{"formula": "Ba2As", "sg": "Fm-3m", "case": "(110) face, thickness t = 8.2 Å", "xc": "PBEsol", "electron work function [eV]": 2.44}
{"formula": "CaRuCuSi2", "case": "(100) film, about 8 Å thick, with Sr for the outermost Ca", "xc": "PBEsol", "electron work function [eV]": 3.65}
{"formula": "CoPt2Cu4", "sg": "Immm", "case": "(010) face, thickness t = 5.4 Å", "xc": "r2SCAN", "electron work function [eV]": 4.91}
{"formula": "CoPtZn2", "sg": "Fm-3m", "case": "(110) surface, 4.2 Å film", "xc": "HSE03", "electron work function [eV]": 4.43}